* C13H14Cl2CoN2 (space group Imm2): r2SCAN+rVV10 √⟨u_a²⟩ of Co at 298 K 0.166 Å, rms displacement of Co along the b axis at 298 K 0.130 Å, u_rms of Co along c at 298 K 0.152 Å, √⟨u_a²⟩ of C at 298 K 0.155 Å, rms displacement of C along the b axis at 298 K 0.133 Å, u_rms of C along c at 298 K 0.160 Å